Simulation summary

| crystal | space group | system | functional | remark | result |
|---|---|---|---|---|---|
| BiIrPb2O6 | R-3 | - | HSE06 | - | V/N 14 A^3/atom |
| Pt4SiGe3 | Pm | +1% biaxial strain in the (100) plane | MACE-MPA-0 (machine-learned potential) | - | E_strain 1.661 meV/atom; mean biaxial stress (tension positive) 1.627 GPa |
| C30H18 | C2/c | at p = 6 GPa | rVV10 | - | conduction-band effective mass 0.79 m₀ |
| GaYI2Cl2 | P-1 | (001) plane strained biaxially by +1% | r2SCAN | doubtful | hole conductivity effective mass (directional harmonic mean) 0.812 m₀ |
| Ca3SO6 | R-3 | - | LAK | - | formation energy -2.5 eV/atom |
| C4Se6 | P21/c | at 4 GPa | PBE0 | - | calculated lowest direct band-gap energy E_dir 2.244 eV |
| SrNiPdSi | R3m | - | WC | - | DOS within ~0.2 eV of EF 0.559 states/eV per atom; Fermi velocity averaged over the Fermi surface 5.728 10⁵ m/s |
| AgTi | I4_1/amd | - | PBEsol+SOC | - | calculated energy gap 0.0 eV |